First-principles data

## Zn2Cu4Si2S6TeSe (Pm, No. 6)
DFT (PBEsol) results
harmonic mean of the directional hole effective masses: 0.357 m0
mixing energy relative to Cu2ZnSiS3Te and Cu2ZnSiS3Se in the Cc structure: -0.147 meV per atom

## (11-20) WNbTa2C3 surface (R3m, No. 160), 7.7 Å thick film
HISS results
WF: 4.0 eV

## ZnSrBaAs2 (Cmc2_1, No. 36), neutral Sr_Ba, periodic cell with 30 atoms
r2SCAN meta-GGA results
average nearest-neighbor outward relaxation at the defect site: -0.051 Å
largest displacement of a host atom: 0.075 Å

## TaVCSe2, Br_Se (next to 3 Ta) in a sheet, Br doping level: 12.5%
HSE06 hybrid DFT results
remark: doubtful
WF: 4.5 eV